First-principles data

a learned potential, which relaxed it where DFT didn't gives CaRuN2 in P4/mmm a MLIP-relaxed volume of 12.28 A^3/atom, a ML-potential formation energy at its own relaxed geometry of -0.285 eV per atom and a ML-potential energy above competing phases at the potential's own optimised structure of 130 meV/atom.